First-principles data

[DFT-PBEsol] P substituting for Cu at the metastable form of the Σ5 (310)[001] symmetric tilt grain boundary in θ-CuAl2, one solute atom per 0.91 nm² (remark: not checked against measurements; the solute relaxes over 1 Å off that site): segregation energy from a substitutional site in bulk CuAl2 (negative if bound) (most stable site) = -0.40 eV